Calculated properties

1. CsRb3Cr2O8 (P-3m1): r²SCAN shifted to the HSE06 gap refractive index for 589 nm light polarised normal to the c axis 1.81, nc(589 nm) 1.83
2. BiCrAsO6 (C2): r²SCAN+U net spin moment 0.00 μB/atom